Simulation summary

1. β-Ga2O3, calcium on the gallium site adjacent to a gallium interstitial, charge +1, spin 1/2, on the Ga site with 6 O at a mean 2.00 Å, about C1 symmetry, nucleus: Ga with 4 O at 1.86 to 1.93 Å and 1 Ga at 2.47 Å, part of the defect, 2.47 Å from the atom with the most spin: DD-PBE0 on HSE06 geometries (remark: this charge is never the stable one; the isotropic part lacks core polarization) isotropic ⁶⁹Ga hyperfine coupling a 1040 MHz, axial ⁶⁹Ga hyperfine coupling b (A∥ = a + 2b) 50.9 MHz
2. monoclinic O2Zr, gallium on the zirconium site adjacent to a vacancy on the oxygen sublattice, charge 0, spin 1/2, on the O site with 3 Zr at a mean 2.09 Å, about C1 symmetry, nucleus: Ga with 5 O at 1.91 to 2.10 Å, part of the defect, 4.29 Å from the atom with the most spin: HSE06 (remark: this charge is never the stable one; the isotropic part lacks core polarization) isotropic ⁶⁹Ga hyperfine coupling a 403 MHz, axial ⁶⁹Ga hyperfine coupling b (A∥ = a + 2b) 10.9 MHz
3. wurtzite GaN (space group P6_3mc), cobalt on the gallium site, charge +1, spin 5/2, about C3v symmetry, nucleus: Ga with 4 N at 1.94 to 1.96 Å, 5.2 Å from the atom with the most spin: r2SCAN on HSE06 geometries (remark: the isotropic part lacks core polarization; in a test radical the isotropic part was over 25% off the all-electron value) isotropic ⁶⁹Ga hyperfine coupling a -1.81 MHz, axial ⁶⁹Ga hyperfine coupling b (A∥ = a + 2b) 0.00 MHz
4. zinc-blende GaP (space group F-43m), N on P's site next to S on P's site, charge 0, spin 1/2, about Cs symmetry, nucleus: Ga with 1 N at 2.03 Å and 3 P at 2.37 to 2.40 Å, 3.33 Å from the atom with the most spin: HSE06 (remark: this charge is never the stable one; the isotropic part lacks core polarization) isotropic ⁶⁹Ga hyperfine coupling a 330 MHz, axial ⁶⁹Ga hyperfine coupling b (A∥ = a + 2b) 8.26 MHz
5. zinc-blende AsGa (space group F-43m), chromium on the gallium site, charge -1, spin 2, about Cs symmetry, nucleus: Ga with 4 As at 2.41 to 2.46 Å, 4.07 Å from the atom with the most spin, mean of 2 alike: PBEsol on HSE06 geometries (remark: the isotropic part lacks core polarization) isotropic ⁶⁹Ga hyperfine coupling a 34.4 MHz, axial ⁶⁹Ga hyperfine coupling b (A∥ = a + 2b) 0.63 MHz
6. bixbyite In2O3, gallium on the indium site adjacent to gallium on the indium site, charge +1, spin 1/2, on the In site with 6 O at a mean 2.18 Å and the In site with 6 O at a mean 2.19 Å, about C1 symmetry, nucleus: Ga with 6 O at 1.97 to 2.09 Å, part of the defect, 2.08 Å from the atom with the most spin: r2SCAN on HSE06 geometries (remark: the isotropic part lacks core polarization; in a test radical the isotropic part was over 25% off the all-electron value) isotropic ⁶⁹Ga hyperfine coupling a -52.8 MHz, axial ⁶⁹Ga hyperfine coupling b (A∥ = a + 2b) 0.76 MHz
7. alpha-quartz O2Si (space group P3_221), gallium on the silicon site adjacent to germanium on the silicon site, charge +1, spin 1, about C1 symmetry, nucleus: Ga with 4 O at 1.73 to 1.95 Å, part of the defect, 1.95 Å from the atom with the most spin: DD-PBE0 on HSE06 geometries (remark: the isotropic part lacks core polarization) isotropic ⁶⁹Ga hyperfine coupling a -67.8 MHz, axial ⁶⁹Ga hyperfine coupling b (A∥ = a + 2b) 1.07 MHz
8. 4H-CSi (space group P6_3mc), beryllium on the silicon site adjacent to gallium on the silicon site, 4H polytype, charge 0, spin 1/2, on the hexagonal site of Si and the hexagonal site of Si, about C1 symmetry, nucleus: Ga with 4 C at 1.97 to 2.09 Å, part of the defect, 3.57 Å from the atom with the most spin: DD-PBE0 on HSE06 geometries (remark: not fully relaxed; probably depends on the cell's size; the isotropic part lacks core polarization) isotropic ⁶⁹Ga hyperfine coupling a -32.7 MHz, axial ⁶⁹Ga hyperfine coupling b (A∥ = a + 2b) 5.17 MHz
9. sapphire (Al2O3), carbon on the aluminum site adjacent to gallium on the aluminum site, charge +3, spin 1, about C1 symmetry, nucleus: Ga with 5 O at 1.84 to 2.11 Å, part of the defect, 3.36 Å from the atom with the most spin: PBEsol on HSE06 geometries (remark: the isotropic part lacks core polarization) isotropic ⁶⁹Ga hyperfine coupling a -7.76 MHz, axial ⁶⁹Ga hyperfine coupling b (A∥ = a + 2b) 0.55 MHz
10. wurtzite AlN (space group P63mc), Ga on Al's site next to O on N's site, charge 0, spin 1/2, about Cs symmetry, nucleus: Ga with 3 N at 1.96 to 1.97 Å, part of the defect and with the most spin: HSE06 (remark: this charge is never the stable one; the isotropic part lacks core polarization) isotropic ⁶⁹Ga hyperfine coupling a 2799 MHz, axial ⁶⁹Ga hyperfine coupling b (A∥ = a + 2b) 84.4 MHz
11. MgO (space group Fm-3m), fluorine on the oxygen site adjacent to gallium on the magnesium site, charge +1, spin 1/2, about C4v symmetry, nucleus: Ga with 5 O at 1.94 to 2.15 Å, part of the defect and with the most spin: DD-PBE0 on HSE06 geometries (remark: this charge is never the stable one; the isotropic part lacks core polarization) isotropic ⁶⁹Ga hyperfine coupling a 6420 MHz, axial ⁶⁹Ga hyperfine coupling b (A∥ = a + 2b) 49.0 MHz